DFT results

- 4H-SiC (No. 186), C vacancy defect next to a Si-on-C antisite (Vac_C–Si_C), 4H polytype, charge 0, C1 symmetry: RPBE at r²SCAN's lattice mean distance from Si to 4 Si neighbours (for the defect's Si) 2.194 Å
- zinc-blende Si₀.₅Ge₀.₅, Si self-interstitial (Siᵢ), an ordered alloy, charge +2, Td symmetry: PBEsol at r²SCAN's lattice (remark: further local modes may be missing) mean distance from Si to 4 Si neighbours (for the defect's Si, 64-site cell, one k-point) 2.487 Å